DFT results

6-atom Pd nanocluster on β-Si3N4(10-10) whose surface holds 4.5 NH2 and 4.5 NH per nm², lowest flat-lying form by r2SCAN+rVV10 (remark: a lower flat form between the capping groups may have been missed; the flat form isn't level) -> closest Pd···Pd contact within the cluster 2.45 Å, closest contact with a surface N atom 2.20 Å, net atomic charge summed over the cluster, Bader method -0.33 e, total Hirshfeld spin moment of the cluster 2.0 Bohr magnetons, E_adh (vs. isolated cluster at its as-adsorbed geometry, positive if bound) 4.89 eV